Task: estimate the DFT-LDA result for V:Hf$_{0.5}$Zr$_{0.5}$O$_{2}$, monoclinic P21/c, with V on 12.5% and compensating vacancies on 3.12% of the cation sites (unstressed, disorder represented by a single Zr$_{14}$Hf$_{13}$V$_{4}$O$_{64}$ quasirandom cell) (remark: not checked against measurements).
Answer: shortest cell edge in the pseudocubic setting 5.029 angstrom, second-longest pseudocubic lattice parameter 5.100 angstrom and maximum pseudocubic lattice parameter 5.263 angstrom

Q: What does DFT (r2SCAN) give for t-HfO$_{2}$:Gd (P42/nmc) with 6.25% Gd on the cation sublattice and 1.56% charge-compensating V_O on the O sublattice (coherent with the (111) plane of the polar phase at +1% biaxial strain, in its own most stable orientation, one SQS supercell (Hf$_{30}$Gd$_{2}$O$_{63}$)) (remark: not checked against measurements; the tetragonal cell is distorted, and is tetragonal only on average)?
A: The shortest cell edge in the pseudocubic setting is 5.092 angstrom, the second-longest pseudocubic lattice parameter is 5.104 angstrom and the maximum pseudocubic lattice parameter is 5.206 angstrom.

Q: What does DFT-LDA give for Mg:HfO$_{2}$ in the antipolar Pbca phase, 3.12 cation% Mg, with compensating V_O on 1.56% of O sites (coherent with the (001) plane of the polar phase at -1% biaxial strain, in its own most stable orientation, one SQS supercell (Hf$_{31}$MgO$_{63}$)) (remark: not checked against measurements)?
A: The shortest cell edge in the pseudocubic setting is 4.925 angstrom, the second-longest pseudocubic lattice parameter is 5.037 angstrom and the maximum pseudocubic lattice parameter is 5.122 angstrom.

Task: estimate the DFT (r2SCAN) result for cerium-doped tetragonal HfO$_{2}$ (P42/nmc) at 12.5% cation substitution, dopants stacked in consecutive adjacent cation planes normal to the polar structure's b axis (σ = 0, Hf$_{28}$Ce$_{4}$O$_{64}$ supercell) (remark: not checked against measurements; the tetragonal cell is distorted, and is tetragonal only on average; the atoms moved further after the cell was relaxed, which leaves some stress).
Answer: shortest cell edge in the pseudocubic setting 5.109 angstrom, second-longest pseudocubic lattice parameter 5.114 angstrom and maximum pseudocubic lattice parameter 5.237 angstrom

Task: estimate the DFT-LDA result for tetragonal (P42/nmc) Hf0.5Zr0.5O2 with Gd on 12.5% of the cation sites and Nb on 12.5% of the cation sites (stress-free, one quasi-random Hf12Zr12Gd4Nb4O64 cell) (remark: not checked against measurements).
Answer: shortest cell edge in the pseudocubic setting 5.059 angstrom, second-longest pseudocubic lattice parameter 5.072 angstrom and maximum pseudocubic lattice parameter 5.122 angstrom

Task: estimate the DFT-LDA result for polar orthorhombic (Pca21) Hf$_{0.5}$Zr$_{0.5}$O$_{2}$ (coherent with the (001) plane of the polar phase at -1% biaxial strain, in its own most stable orientation, one SQS supercell (Hf$_{16}$Zr$_{16}$O$_{64}$)) (remark: not checked against measurements).
Answer: shortest cell edge in the pseudocubic setting 4.947 angstrom, second-longest pseudocubic lattice parameter 5.049 angstrom and maximum pseudocubic lattice parameter 5.146 angstrom

Q: What does DFT-LDA give for P21/c-phase ZrO$_{2}$ with 12.5% of the cation sites taken by Y and 6.25% of the anion sites taken by F (unstressed, disorder represented by a single Zr$_{28}$Y$_{4}$O$_{60}$F$_{4}$ quasirandom cell) (remark: not checked against measurements)?
A: The shortest cell edge in the pseudocubic setting is 5.146 angstrom, the second-longest pseudocubic lattice parameter is 5.194 angstrom and the maximum pseudocubic lattice parameter is 5.288 angstrom.

Q: What does DFT (PBEsol) give for vacancy-compensated Ba-doped HfO$_{2}$ (monoclinic, P21/c) with 3.12% Ba on cation sites and 1.56% vacancies on O sites (coherent with the (001) plane of the polar phase at 0% biaxial strain, in its own most stable orientation, one SQS supercell (Hf$_{31}$BaO$_{63}$)) (remark: not checked against measurements)?
A: The shortest cell edge in the pseudocubic setting is 5.020 angstrom, the second-longest pseudocubic lattice parameter is 5.249 angstrom and the maximum pseudocubic lattice parameter is 5.270 angstrom.

Q: What does DFT-LDA give for monoclinic (P21/c) ZrO2 with Ba on 3.12% of the cation sites and compensating vacancies on 1.56% of the O sites (clamped to the polar phase's (001) plane at 0% biaxial strain, in its own lowest orientation, one quasi-random Zr31BaO63 cell) (remark: not checked against measurements)?
A: The shortest cell edge in the pseudocubic setting is 5.017 angstrom, the second-longest pseudocubic lattice parameter is 5.232 angstrom and the maximum pseudocubic lattice parameter is 5.242 angstrom.

Q: What does DFT-LDA give for polar orthorhombic (Pca21) Hf$_{0.5}$Zr$_{0.5}$O$_{2}$ with Ti on 6.25% of the cation sites (coherent with the (111) plane of the polar phase at +2% biaxial strain, in its own most stable orientation, one SQS supercell (Hf$_{15}$Zr$_{15}$Ti$_{2}$O$_{64}$)) (remark: not checked against measurements)?
A: The shortest cell edge in the pseudocubic setting is 5.015 angstrom, the second-longest pseudocubic lattice parameter is 5.026 angstrom and the maximum pseudocubic lattice parameter is 5.239 angstrom.

Task: estimate the r2SCAN+rVV10 result for tetragonal (P42/nmc) ZrO2 with Si on 12.5% of the cation sites, with the dopants filling adjacent cation planes in turn, normal to the polar phase's b axis (stress-free, Zr28Si4O64 cell) (remark: not checked against measurements).
Answer: shortest cell edge in the pseudocubic setting 4.994 angstrom, second-longest pseudocubic lattice parameter 5.084 angstrom and maximum pseudocubic lattice parameter 5.131 angstrom

Task: estimate the DFT-LDA result for antipolar orthorhombic (Pbca) Hf0.25Zr0.75O2 with uncompensated vacancies on 6.25% of the O sites (stress-free, one quasi-random Zr24Hf8O60 cell) (remark: not checked against measurements).
Answer: shortest cell edge in the pseudocubic setting 4.972 angstrom, second-longest pseudocubic lattice parameter 4.981 angstrom and maximum pseudocubic lattice parameter 5.204 angstrom

Task: estimate the hybrid DFT (HSE06) result for tetragonal ZrO$_{2}$ (P42/nmc) whose cation sites are 12.5% La and 6.25% Ce and whose O sites are 3.12% vacant for charge compensation (unstressed, disorder represented by a single Zr$_{26}$La$_{4}$Ce$_{2}$O$_{62}$ quasirandom cell) (remark: not checked against measurements; the tetragonal cell is distorted, and is tetragonal only on average).
Answer: shortest cell edge in the pseudocubic setting 5.177 angstrom, second-longest pseudocubic lattice parameter 5.210 angstrom and maximum pseudocubic lattice parameter 5.232 angstrom

Q: What does r2SCAN+rVV10 give for tetragonal (P42/nmc) ZrO2 with Si on 3.12% of the cation sites and uncompensated vacancies on 1.56% of the O sites (stress-free, one quasi-random Zr31SiO63 cell) (remark: not checked against measurements)?
A: The shortest cell edge in the pseudocubic setting is 5.073 angstrom, the second-longest pseudocubic lattice parameter is 5.073 angstrom and the maximum pseudocubic lattice parameter is 5.179 angstrom.

Q: What does hybrid DFT (HSE06) give for vacancy-compensated La-doped ZrO$_{2}$ (monoclinic, P21/c) with 6.25% La on cation sites and 1.56% vacancies on O sites (unstressed, disorder represented by a single Zr$_{30}$La$_{2}$O$_{63}$ quasirandom cell) (remark: not checked against measurements)?
A: The shortest cell edge in the pseudocubic setting is 5.177 angstrom, the second-longest pseudocubic lattice parameter is 5.237 angstrom and the maximum pseudocubic lattice parameter is 5.347 angstrom.

Q: What does r2SCAN+rVV10 give for non-polar orthorhombic (Pbcn) HfO2 with Y on 6.25% of the cation sites, compensating vacancies on 1.56% of the O sites and uncompensated vacancies on 3.12% of the O sites (unstressed, disorder represented by a single Hf$_{30}$Y$_{2}$O$_{61}$ quasirandom cell) (remark: not checked against measurements; an electronic state is unsure)?
A: The shortest cell edge in the pseudocubic setting is 4.948 angstrom, the second-longest pseudocubic lattice parameter is 5.195 angstrom and the maximum pseudocubic lattice parameter is 5.655 angstrom.

Q: What does DFT (r2SCAN) give for m-phase (P21/c) ZrO$_{2}$ containing 6.25 at.% Y on a cation basis and compensating V_O on 1.56% of the O sites, with Y successively filling adjacent cation planes parallel to (001) of the polar phase (σ = 0, Zr$_{30}$Y$_{2}$O$_{63}$ supercell)?
A: The shortest cell edge in the pseudocubic setting is 5.181 angstrom, the second-longest pseudocubic lattice parameter is 5.231 angstrom and the maximum pseudocubic lattice parameter is 5.350 angstrom.

Task: estimate the DFT-LDA result for vacancy-compensated Ba-doped Hf$_{0.5}$Zr$_{0.5}$O$_{2}$ (monoclinic, P21/c) with 3.12% Ba on cation sites and 1.56% vacancies on O sites (coherent with the (111) plane of the polar phase at +3% biaxial strain, in its own most stable orientation, one SQS supercell (Zr$_{16}$Hf$_{15}$BaO$_{63}$)) (remark: not checked against measurements).
Answer: shortest cell edge in the pseudocubic setting 4.941 angstrom, second-longest pseudocubic lattice parameter 5.109 angstrom and maximum pseudocubic lattice parameter 5.311 angstrom

Q: What does DFT-LDA give for t-Hf$_{0.5}$Zr$_{0.5}$O$_{2}$:Al (P42/nmc) with 12.5% Al on the cation sublattice and 3.12% charge-compensating V_O on the O sublattice (unstressed, disorder represented by a single Hf$_{14}$Zr$_{14}$Al$_{4}$O$_{62}$ quasirandom cell) (remark: not checked against measurements; the tetragonal cell is distorted, and is tetragonal only on average)?
A: The shortest cell edge in the pseudocubic setting is 4.986 angstrom, the second-longest pseudocubic lattice parameter is 5.015 angstrom and the maximum pseudocubic lattice parameter is 5.082 angstrom.

Q: What does r2SCAN+rVV10 give for vacancy-compensated Pb-doped HfO$_{2}$ (monoclinic, P21/c) with 3.12% Pb on cation sites and 1.56% vacancies on O sites (unstressed, disorder represented by a single Hf$_{31}$PbO$_{63}$ quasirandom cell) (remark: not checked against measurements)?
A: The shortest cell edge in the pseudocubic setting is 5.081 angstrom, the second-longest pseudocubic lattice parameter is 5.204 angstrom and the maximum pseudocubic lattice parameter is 5.256 angstrom.

Q: What does DFT-LDA give for W:Hf$_{0.5}$Zr$_{0.5}$O$_{2}$, monoclinic P21/c, with W on 12.5% and compensating vacancies on 6.25% of the cation sites (unstressed, disorder represented by a single Zr$_{14}$Hf$_{12}$W$_{4}$O$_{64}$ quasirandom cell) (remark: not checked against measurements)?
A: The shortest cell edge in the pseudocubic setting is 5.051 angstrom, the second-longest pseudocubic lattice parameter is 5.136 angstrom and the maximum pseudocubic lattice parameter is 5.209 angstrom.

Task: estimate the DFT (PBEsol) result for t-Hf$_{0.5}$Zr$_{0.5}$O$_{2}$:Mg (P42/nmc) with 3.12% Mg on the cation sublattice and 1.56% charge-compensating V_O on the O sublattice (coherent with the (111) plane of the polar phase at +3% biaxial strain, in its own most stable orientation, one SQS supercell (Zr$_{16}$Hf$_{15}$MgO$_{63}$)) (remark: not checked against measurements; the tetragonal cell is distorted, and is tetragonal only on average).
Answer: shortest cell edge in the pseudocubic setting 5.096 angstrom, second-longest pseudocubic lattice parameter 5.113 angstrom and maximum pseudocubic lattice parameter 5.225 angstrom

Q: What does r2SCAN+rVV10 give for P21/c-phase Hf$_{0.5}$Zr$_{0.5}$O$_{2}$ with 12.5% of the cation sites taken by Al and 6.25% of the anion sites taken by F (unstressed, disorder represented by a single Hf$_{14}$Zr$_{14}$Al$_{4}$O$_{60}$F$_{4}$ quasirandom cell) (remark: not checked against measurements)?
A: The shortest cell edge in the pseudocubic setting is 5.080 angstrom, the second-longest pseudocubic lattice parameter is 5.104 angstrom and the maximum pseudocubic lattice parameter is 5.332 angstrom.

Task: estimate the DFT (r2SCAN) result for HfO$_{2}$ in the tetragonal P42/nmc phase with 6.25% titanium substitution on the cation sublattice (coherent with the (111) plane of the polar phase at -2% biaxial strain, in its own most stable orientation, one SQS supercell (Hf$_{30}$Ti$_{2}$O$_{64}$)) (remark: not checked against measurements; the tetragonal cell is distorted, and is tetragonal only on average).
Answer: shortest cell edge in the pseudocubic setting 5.092 angstrom, second-longest pseudocubic lattice parameter 5.098 angstrom and maximum pseudocubic lattice parameter 5.278 angstrom

Q: What does DFT (PBEsol) give for antipolar orthorhombic (Pbca) Hf0.5Zr0.5O2 with Gd on 6.25% of the cation sites and F on 3.12% of the anion sites (stress-free, one quasi-random Hf15Zr15Gd2O62F2 cell) (remark: not checked against measurements)?
A: The shortest cell edge in the pseudocubic setting is 5.030 angstrom, the second-longest pseudocubic lattice parameter is 5.089 angstrom and the maximum pseudocubic lattice parameter is 5.254 angstrom.

Q: What does DFT (PBEsol) give for tetragonal (P42/nmc) HfO$_{2}$ co-doped with 12.5 at.% Ga and 12.5 at.% Ta (cation basis) (unstressed, disorder represented by a single Hf$_{24}$Ga$_{4}$Ta$_{4}$O$_{64}$ quasirandom cell) (remark: not checked against measurements; the tetragonal cell is distorted, and is tetragonal only on average)?
A: The shortest cell edge in the pseudocubic setting is 5.010 angstrom, the second-longest pseudocubic lattice parameter is 5.014 angstrom and the maximum pseudocubic lattice parameter is 5.261 angstrom.

Q: What does r2SCAN+rVV10 give for ZrO$_{2}$ in the tetragonal P42/nmc phase with 12.5% tin substitution on the cation sublattice (unstressed, disorder represented by a single Zr$_{28}$Sn$_{4}$O$_{64}$ quasirandom cell) (remark: not checked against measurements)?
A: The shortest cell edge in the pseudocubic setting is 5.085 angstrom, the second-longest pseudocubic lattice parameter is 5.090 angstrom and the maximum pseudocubic lattice parameter is 5.249 angstrom.

Task: estimate the DFT-LDA result for monoclinic (P21/c) ZrO$_{2}$ with Al on 6.25% and Y on 6.25% of cation sites and compensating vacancies on 3.12% of O sites (unstressed, disorder represented by a single Zr$_{28}$Al$_{2}$Y$_{2}$O$_{62}$ quasirandom cell) (remark: not checked against measurements).
Answer: shortest cell edge in the pseudocubic setting 5.113 angstrom, second-longest pseudocubic lattice parameter 5.159 angstrom and maximum pseudocubic lattice parameter 5.240 angstrom

Q: What does r2SCAN+rVV10 give for Sc-doped t-ZrO$_{2}$ (P42/nmc) with 6.25% cation substitution, 1.56% charge-compensating and 3.12% uncompensated O vacancies per O site (unstressed, disorder represented by a single Zr$_{30}$Sc$_{2}$O$_{61}$ quasirandom cell) (remark: not checked against measurements)?
A: The shortest cell edge in the pseudocubic setting is 5.073 angstrom, the second-longest pseudocubic lattice parameter is 5.075 angstrom and the maximum pseudocubic lattice parameter is 5.168 angstrom.

Q: What does r2SCAN+rVV10 give for ZrO$_{2}$ in the antipolar orthorhombic phase, space group Pbca (No. 61) (+3% biaxial strain relative to the polar phase's (001) plane, lowest-energy orientation for this phase) (remark: not checked against measurements)?
A: The shortest cell edge in the pseudocubic setting is 4.907 angstrom, the second-longest pseudocubic lattice parameter is 5.213 angstrom and the maximum pseudocubic lattice parameter is 5.429 angstrom.

Q: What does DFT-LDA give for vacancy-compensated Co-doped Hf$_{0.5}$Zr$_{0.5}$O$_{2}$ (monoclinic, P21/c) with 6.25% Co on cation sites and 3.12% vacancies on O sites (unstressed, disorder represented by a single Hf$_{15}$Zr$_{15}$Co$_{2}$O$_{62}$ quasirandom cell) (remark: not checked against measurements)?
A: The shortest cell edge in the pseudocubic setting is 5.076 angstrom, the second-longest pseudocubic lattice parameter is 5.132 angstrom and the maximum pseudocubic lattice parameter is 5.235 angstrom.

Task: estimate the DFT (r2SCAN) result for tetragonal (P42/nmc) ZrO2 with Ta on 12.5% of the cation sites and compensating vacancies on 3.12% of the cation sites (stress-free, one quasi-random Zr27Ta4O64 cell) (remark: not checked against measurements).
Answer: shortest cell edge in the pseudocubic setting 5.082 angstrom, second-longest pseudocubic lattice parameter 5.090 angstrom and maximum pseudocubic lattice parameter 5.230 angstrom